* Cu25Al7 (Fm-3m): r2SCAN magnetic moment 0.00 μB per atom
* GeSiS (C2/c): r2SCAN+rVV10 magnetic moment 0.00 μB per atom
* ordered Rb0.5Li0.5O (C2/m): r2SCAN magnetic moment 0.00 μB per atom
* Ti5BAs3 (P63/mcm): r2SCAN magnetic moment 0.00 μB per atom
* ordered Hg0.5Zn0.5As2 (C2): r2SCAN+rVV10 magnetic moment 0.00 μB per atom
* TiVMn4Al2 (P4/mmm): r2SCAN magnetic moment 1.05 μB per atom
* KNaTiF6 (P6_3mc): r2SCAN magnetic moment 0.00 μB per atom
* AlTiSe3 (P63/mmc): r2SCAN+rVV10 (remark: the magnetic order is undecided) magnetic moment 0.20 μB per atom
* NiGaTe2 (P3m1): r2SCAN+rVV10 magnetic moment 0.00 μB per atom
* MnNbO4 (I4_1md): r2SCAN+U magnetic moment 0.67 μB per atom
* chalcopyrite CuAlS2 (I-42d): r2SCAN magnetic moment 0.00 μB per atom
* CsK6NaGe6Si2 (Pa-3): HSEsol magnetic moment 0.00 μB per atom
* Ti11B18C2 (R-3m): r2SCAN magnetic moment 0.00 μB per atom
* NaAsN2 (I-42d): r2SCAN magnetic moment 0.00 μB per atom
* PtO2(NO2)(NO3) (P312): r2SCAN+rVV10 magnetic moment 0.00 μB per atom
* MnAl3N4 (Cm): r2SCAN (remark: the magnetic order is undecided) magnetic moment 0.00 μB per atom
* CuPt-ordered InSb0.5As0.5: r2SCAN+rVV10 magnetic moment 0.00 μB per atom
* SrRu2O6 (P-31m): r2SCAN magnetic moment 0.00 μB per atom
* Co4Sn5 (C2/m): r2SCAN magnetic moment 0.00 μB per atom
* YCoAl4 (Pmma): r2SCAN magnetic moment 0.00 μB per atom
* Zn3Ta2O8 (C2/c): r2SCAN magnetic moment 0.00 μB per atom
* Ag2InSbO6 (Pn-3): r2SCAN+rVV10 (remark: the magnetic order is undecided) magnetic moment 0.10 μB per atom
* Li7Mn20O40 (Cm): r2SCAN+U (remark: the magnetic order is undecided) magnetic moment 0.88 μB per atom
* Lu2ZnO4 (Pmn2_1): r2SCAN magnetic moment 0.00 μB per atom